DFT results

pristine (100) surface of TiN, H2 adsorbed on a full inhibitor layer of (dimethylamino)dimethyl(octyl)silane (bound by SiMe2(nOct)(NMe2) → SiC12H28N* + ½ H2; 1.1 per nm²), 1.78 nm² cell by r2SCAN+rVV10 (remark: the reference surface relaxed to a lower form) → Δμ per cell on adsorption (positive for positive end outward) 0.04 e Å, Δφ on adsorption -0.04 eV, vibrational zero-point term in the adsorption energy 0.14 eV, harmonic entropy change of adsorption, ΔS_ads(250 °C, 1 bar) -110 J/(mol K)
a-SiO₂ (4.1 OH/nm²), reaction [C6H5O3P]H* + HfCl4 → [C6H5O3P]HfCl3* + HCl at a full inhibitor layer of phenylphosphonic acid (bound by PhPO3H2 + OH* → PC6H6O3* + H2O; 3.4 per nm²), less one molecule per cell,, 1.45 nm² cell by r2SCAN+rVV10 (remark: not checked against measurements; from a constrained structure, not a true saddle; one patch of a glass that a learned potential made; the constraint may raise the top; the products lie above the transition state; the slab has a lower form) → energy of the transition state with respect to the separated reactants -1.56 eV
hydroxylated monoclinic HfO2(-111), with 2.3 terminal OH and 2.3 bridging OH per nm², tricarbonyl(trimethylenemethane)ruthenium adsorbed on a full inhibitor layer of (dimethylamino)trimethylsilane (bound by SiMe3(NMe2) + H* → SiC3H9* + C2H7N; 3.1 per nm²), less one molecule per cell,, 1.31 nm² cell by transition-state theory on HSE06-D3(BJ)//r2SCAN+rVV10 (remark: not checked against measurements; the reference layer relaxed to a lower form; with estimated vibrations) → common logarithm of k_des in s⁻¹ for the molecularly adsorbed species leaving intact at 150 °C 12.6
bare W(110), reaction [C8H20NSi]* + HfCl4 → Cl* + [C8H20NSi]HfCl3* at a full inhibitor layer of (tert-butyl)(dimethylamino)dimethylsilane (bound by SiMe2(tBu)(NMe2) → SiC8H20N* + ½ H2; 2.0 per nm²), 1.48 nm² cell by rev-vdW-DF2//r2SCAN+rVV10 (remark: not checked against measurements; an unconfirmed saddle) → energy of the transition state with respect to the separated reactants 0.76 eV, activation barrier relative to the adsorbed state 1.21 eV